| Crystal | Symmetry | System | Theory | Remark | Result |
|---|---|---|---|---|---|
| C34H20F4O2 | P-1 | at 1.5 GPa | rVV10 | doubtful | hole effective mass (harmonic mean over directions) 1.514 m_e |
| monoclinic CaClI | C2/m, #12 | - | rev-vdW-DF2 | without LO-TO splitting | top zone-centre optical mode 237 cm^-1 |
| tetragonal Pt2NbLi | P4/mmm, #123 | - | BEEF-vdW | - | average volume per atom 15 Å³ per atom |
| MAX-phase GaTi2C | - | -2.4% [0001] uniaxial strain | PET-OMAD-S (machine-learned potential) | - | energy difference ΔE with respect to the unstrained lattice 5.447 meV per atom; axial stress under uniaxial loading (tensile positive) -5.433 GPa |
| tetragonal TlKCl4 | I41/a, #88 | biaxially strained by +1.5% in the (100) plane | DFT (PBEsol) | - | energy difference ΔE with respect to the unstrained lattice 0.501 meV per atom; mean biaxial stress (tension positive) 0.236 GPa |
| orthorhombic AlAgRu3Mo3 | Pmm2, #25 | - | hybrid DFT (HSE06) | - | E_f 0.2 eV/atom |
| AgCuO2 | P21/c | +3.6% shear strain between [100] and [010] | DFT (r2SCAN) | - | mean nearest-neighbor separation 1.932 Å; smallest first-neighbour distance of copper 1.855 Å; d_max from Cu to its first coordination shell 1.877 Å |
| LaMnRuP2 | F222 | - | hybrid DFT (HSE06) | doubtful: it includes the strain energy of another functional's geometry | E_f -0.8 eV/atom |
| Hf2Mo2C3 | R-3m | - | DFT (r2SCAN) | - | E_f -0.3 eV/atom |
| monoclinic Ni5Co | C2/m, #12 | biaxially strained by -2% in the (001) plane | PET-OMat-S (machine-learned potential) | - | average volume per atom 10 Å³ per atom |
| tetragonal In3Ru | P42/mnm, #136 | biaxially strained by -0.75% in the (110) plane | DFT (r2SCAN) | - | energy difference ΔE with respect to the unstrained lattice 1.512 meV per atom; mean biaxial stress (tension positive) -1.362 GPa |
| hexagonal SrNa4CS | P-6m2, #187 | - | r2SCAN+rVV10 | - | density of electronic states g(E) within roughly 0.2 eV on either side of the Fermi level 0.195 states/eV per atom |
| monoclinic Sc6PBi5 | C2/m, #12 | - | DFT (r2SCAN) | - | average volume per atom 26 Å³ per atom |
| trigonal WV2S4Te2 | P3m1, #156 | - | r2SCAN+D3(BJ) | - | magnetization M 0.2 μB/atom |
| orthorhombic CTe2 | Cmce, #64 | at 2 gigapascals | r2SCAN+rVV10 | - | average volume per atom 28 Å³ per atom |
| monoclinic Ti3ZrO8 | Pm, #6 | +2.4% [010] uniaxial strain | rigid-ion Morse (force field) | - | average volume per atom 12 Å³ per atom |
| orthorhombic Al4CuMn3 | Pmmm, #47 | biaxially strained by +1.2% in the (001) plane | DFT (r2SCAN) | - | density of electronic states g(E) within roughly 0.2 eV on either side of the Fermi level 0.548 states/eV per atom; spin polarization near the Fermi level -32.72 %; largest atomic spin magnetic moment 2.904 Bohr magnetons |
| SrS3 | Aea2 | +2.4% biaxial strain in the (001) plane | DFT (LDA) | - | electron effective mass 0.65 m_e |
| Pt2NiAl3 | P-4m2 | at 16 GPa | WC | - | average volume per atom 15 Å³ per atom |
| LiLa2RuO6 | C2/m | - | hybrid DFT (HSE06) | - | E_f -2.6 eV/atom |
| trigonal Sn3Sb2Se6 | P-31m, #162 | shear strain of +2.25% between the [11-20] and [0001] directions | DFT (LDA) | - | density of electronic states g(E) within roughly 0.4 eV on either side of the Fermi level 0.147 states/eV per atom |
| trigonal TiW2S2Se2Te2 | P3m1, #156 | - | DFT (LDA) | - | density of electronic states g(E) within roughly 0.2 eV on either side of the Fermi level 0.527 states/eV per atom; largest atomic spin magnetic moment 0.000 Bohr magnetons |
| cubic CSe2 | Pa-3, #205 | at 1 gigapascals | HSE06+D3 | - | theoretical density 3.245 g/cm^3; mean nearest-neighbor separation 1.686 Å; shortest interatomic distance involving C 1.686 Å |
| monoclinic GeFBr | C2/m, #12 | - | DFT (LDA) | - | hole effective mass (harmonic mean over directions) 0.762 m_e |